Computed values

Formula  Symmetry  Case  Method  Energy relative to the unstrained structure [meV per atom]  Average in-plane stress (tensile positive) [GPa]
ordered Sn0.25Si0.75C  P-43m, No. 215  +1% equibiaxial strain in (111), other strain components zero  MACE-MPA-0 (machine-learned potential)  3.254  4.345